{"compound": "bare ruthenium(0001)", "system": "reaction Hf(OtBu)4 → C16H35HfO4* + H* (by C-H scission; Hf(OtBu)4 = tetrakis(tert-butoxo)hafnium) at a full inhibitor layer of bis(dimethylamino)dimethylsilane (bound by SiMe2(NMe2)2 → SiC6H17N2* + ½ H2; 1.9 per nm²), 1.57 nm² cell", "method": "rev-vdW-DF2//r2SCAN+rVV10", "remark": "not checked against measurements; the inhibitors move aside, over an unknown barrier", "transition-state energy (relative to the separated reactants) [eV]": 1.45, "activation barrier (from the adsorbed state) [eV]": 2.21, "shift of the transition-state energy by the inhibitor (inhibited less uninhibited surface, each at its best site) [eV]": 3.00, "reaction energy (from the separated reactants to the adsorbed products) [eV]": 0.26}
{"compound": "bare tungsten(110)", "system": "reaction C3H9Si* + H2O → C3H10OSi + H* at a full inhibitor layer of chlorotrimethylsilane (bound by SiMe3Cl → SiC3H9* + Cl*; 2.0 per nm²), 1.48 nm² cell", "method": "optB88-vdW//r2SCAN+rVV10", "remark": "r2SCAN+rVV10 missed its lab check on layers' densities and losses; a higher saddle may lie on the way", "transition-state energy (relative to the separated reactants) [eV]": 0.21, "largest barrier from a minimum on the path itself [eV]": 1.41}
{"compound": "m-ZrO2(-111) hydroxylated with 4.5 bridging OH nm⁻²", "system": "reaction O-H* + Mo(NMe2)4 → O-Mo(NMe2)3* + HNMe2 (Mo(NMe2)4 = tetrakis(dimethylamido)molybdenum), 1.33 nm² cell", "method": "rev-vdW-DF2//r2SCAN+rVV10", "remark": "r2SCAN+rVV10 missed its lab check on barriers; a lower path may exist; its electronic state is in doubt", "transition-state energy (relative to the separated reactants) [eV]": -0.58}
{"compound": "SiOCH model surface of methylated a-SiO2 (2.8 Si-CH3/nm², 1.4 OH/nm²)", "system": "reaction [C4H12NSi]* + Ru(chd)(CO)3 → [C4H12NSi]Ru(chd)(CO)2* + CO (Ru(chd)(CO)3 = tricarbonyl(1,3-cyclohexadiene)ruthenium) at a full inhibitor layer of bis(dimethylamino)dimethylsilane (bound by SiMe2(NMe2)2 + H* → SiC4H12N* + C2H7N; 0.7 per nm²), 1.45 nm² cell", "method": "HSE06-D3(BJ)//r2SCAN+rVV10", "remark": "not checked against measurements; an unconfirmed saddle; one patch of a glass that a learned potential made; the slab may have a lower form", "transition-state energy (relative to the separated reactants) [eV]": 1.27, "activation barrier (from the adsorbed state) [eV]": 1.97}